Computed values

Within RPA@r2SCAN, hexagonal GeP (P6̄m2, hexagonal) (remark: doubtful: it includes the strain energy of another functional's geometry) is found to have a relative energy E_rel (reference: P3̄m1 structure) of 362.9 meV per atom.
Within PET-OMAD-S (machine-learned potential), hexagonal BaSi₂ (P6/mmm, hexagonal) is found to have a relative energy E_rel (reference: P3̄m1 structure) of 20.59 meV per atom.
Within PET-OMAD-S (machine-learned potential), MgZn2O3 (Immm) is found to have a relative energy E_rel (reference: P3̄m1 structure) of -4.19 meV per atom.
tetragonal W₂Ti (I4/mmm, tetragonal) was studied in RPA@r2SCAN, where its relative energy E_rel (reference: P3̄m1 structure) equals 49.46 meV per atom.
Within SevenNet-0 (machine-learned potential), orthorhombic Hf₂N (Pnnm, orthorhombic) is found to have a relative energy E_rel (reference: P3̄m1 structure) of 59.85 meV per atom.
orthorhombic K₂CsBr₃ (Immm, orthorhombic) was studied in HSE06 (remark: doubtful: it includes the strain energy of another functional's geometry), where its relative energy E_rel (reference: P3̄m1 structure) equals 7.24 meV per atom.
rhombohedral Sc₃C₂ (R3̄m, rhombohedral) was studied in WC (remark: doubtful: it includes the strain energy of another functional's geometry), where its relative energy E_rel (reference: P3̄m1 structure) equals 8.18 meV per atom.
rhombohedral Ag₂SrSe₂ (R3̄m, rhombohedral) was studied in N12, where its relative energy E_rel (reference: P3̄m1 structure) equals 77.19 meV per atom.
Within RPA@r2SCAN, rhombohedral AgScTe₂ (R3m, rhombohedral) is found to have a relative energy E_rel (reference: P3̄m1 structure) of 2.08 meV per atom.
Within WC, La2O3 (R-3c) (remark: doubtful: it includes the strain energy of another functional's geometry) is found to have a relative energy E_rel (reference: P3̄m1 structure) of 54.50 meV per atom.